tetragonal Ta4W3 (space group I4/mmm)
functional: DFT (r2SCAN)
density: 17.80 g/cm3
energy relative to the most stable decomposition products: 7 meV atom⁻¹
density of states at the Fermi level: 0.89 per eV per atom

rhombohedral NiMnAl2O6 (space group R3)
functional: r²SCAN+U
density: 4.88 g/cm3
energy relative to the most stable decomposition products: 32 meV atom⁻¹

Li2Pd3As2O12 (space group P2/m)
functional: DFT (r2SCAN)
density: 5.10 g/cm3
energy relative to the most stable decomposition products: 41 meV atom⁻¹
cohesive energy of the solid: 3.98 eV per atom

monoclinic TlBaLaCuO5 (space group P2_1)
functional: DFT (r2SCAN)
density: 7.70 g/cm3
cohesive energy of the solid: 5.00 eV per atom

ZnP2O6 (space group Aea2)
functional: DFT (r2SCAN)
density: 2.24 g/cm3
energy relative to the most stable decomposition products: 34 meV atom⁻¹
cohesive energy of the solid: 4.99 eV per atom
lab value: ZnP2O6 (amorphous): density = 2.88 g/cm³ (melt-quenched glass)

monoclinic MgBe2F6 (space group C2)
functional: DFT-PBE
density: 2.01 g/cm3
energy relative to the most stable decomposition products: 33 meV atom⁻¹
cohesive energy of the solid: 5.08 eV per atom

orthorhombic CoBeSi (space group Imm2), NSP calculation
functional: DFT (r2SCAN)
density: 5.51 g/cm3
cohesive energy of the solid: 4.72 eV per atom
density of states at the Fermi level: 0.29 per eV per atom

hexagonal HfW4C5 (space group P6_3/mmc)
functional: DFT (r2SCAN)
density: 14.87 g/cm3
cohesive energy of the solid: 7.79 eV per atom
density of states at the Fermi level: 0.25 per eV per atom